{"formula": "low-density amorphous InGaZnO4 (5.24 g/cm³)", "case": "In atom (bonded to 5 O; 3.99 Å from the defect) at interstitial H (charge -1; as a hydroxyl; nearest metals Zn at 2.7 Å, In at 2.8 Å, Ga at 2.8 Å, In at 3.0 Å and Zn at 3.1 Å)", "xc": "LAK on r²SCAN geometries", "remark": "such values missed their lab check, which had only other elements; a learned potential made the glass; metals trap two of the electrons, and in HSE06 such forms are almost never as stable as charge +1; includes a lasting rearrangement of the glass; the sign means little, as η is near 1", "quadrupole coupling C_Q of ¹¹⁵In [MHz]": -184}
{"formula": "non-crystalline In–Ga–Zn oxide with [In]:[Ga]:[Zn] = 3:1:2", "case": "In atom (bonded to 6 O at 2.17 to 2.28 Å), quenched, defect-free, sample ID 7", "xc": "HSE06 on r²SCAN geometries", "remark": "such values missed their lab check, which had only other elements; a learned potential made the glass", "quadrupole coupling C_Q of ¹¹⁵In [MHz]": -72}
{"formula": "non-crystalline In–Ga–Zn oxide with [In]:[Ga]:[Zn] = 4:1:1", "case": "In atom (bonded to 5 O; 3.93 Å from the defect) at an O vacancy holding one H (charge +1; as H on metal; the missing O was bonded to 4 In; nearest metals In at 2.0 Å, In at 2.1 Å, In at 2.2 Å, In at 2.8 Å and In at 3.7 Å)", "xc": "LAK on r²SCAN geometries", "remark": "such values missed their lab check, which had only other elements; a learned potential made the glass", "quadrupole coupling C_Q of ¹¹⁵In [MHz]": 159}
{"formula": "non-crystalline In–Ga–Zn oxide with [In]:[Ga]:[Zn] = 4:2:3", "case": "In atom (bonded to 6 O at 2.10 to 2.36 Å), quenched, defect-free, sample ID 4", "xc": "HSE06 on r²SCAN geometries", "remark": "such values missed their lab check, which had only other elements; a learned potential made the glass", "quadrupole coupling C_Q of ¹¹⁵In [MHz]": 220}
{"formula": "non-crystalline In–Ga–Zn oxide with [In]:[Ga]:[Zn] = 2:1:1", "case": "In atom (neighbours O at 2.03, 2.04 and 2.09 Å; H at 1.75 Å; nearest metal Zn at 3.21 Å; 1.75 Å from the defect) at interstitial H (charge -1; as H on metal; nearest metals In at 1.7 Å, In at 2.1 Å, Zn at 2.5 Å, In at 3.2 Å and In at 3.4 Å)", "xc": "LAK on r²SCAN geometries", "remark": "such values missed their lab check, which had only other elements; a learned potential made the glass; usually not the lowest form at this charge; includes a lasting rearrangement of the glass", "quadrupole coupling C_Q of ¹¹⁵In [MHz]": 195, "field-gradient asymmetry η": 0.49}
{"formula": "non-crystalline In–Ga–Zn oxide with [In]:[Ga]:[Zn] = 3:1:1", "case": "In atom (bonded to 6 O; 3.46 Å from the defect) at an O vacancy (charge 0; the missing O was bonded to 1 In and 2 Ga; nearest metals Ga at 1.6 Å, In at 1.7 Å, Ga at 2.4 Å, Zn at 2.6 Å and In at 3.4 Å)", "xc": "r2SCAN", "remark": "such values missed their lab check, which had only other elements; a learned potential made the glass", "quadrupole coupling C_Q of ¹¹⁵In [MHz]": -214, "field-gradient asymmetry η": 0.35}
{"formula": "amorphous In2O3", "case": "In atom (bonded to 5 O; 3.28 Å from the defect) at an O vacancy holding one H (charge -1; as H on metal; the missing O was bonded to 3 In; nearest metals In at 2.1 Å, In at 2.4 Å, In at 2.5 Å, In at 3.2 Å and In at 3.6 Å)", "xc": "LAK on r²SCAN geometries", "remark": "such values missed their lab check, which had only other elements; a learned potential made the glass; it may ionize in a larger cell; metals trap two of the electrons, and in HSE06 such forms are almost never as stable as charge +1; includes a lasting rearrangement of the glass", "quadrupole coupling C_Q of ¹¹⁵In [MHz]": -135}
{"formula": "indium zinc oxide (amorphous, 1 In per 5 Zn)", "case": "In atom (bonded to 5 O; 3.13 Å from the defect) at interstitial H (charge +1; as a hydroxyl; nearest metals Zn at 2.4 Å, Zn at 2.4 Å, Zn at 2.6 Å, Zn at 2.7 Å and Zn at 2.7 Å)", "xc": "LAK on r²SCAN geometries", "remark": "such values missed their lab check, which had only other elements; a learned potential made the glass", "quadrupole coupling C_Q of ¹¹⁵In [MHz]": 167}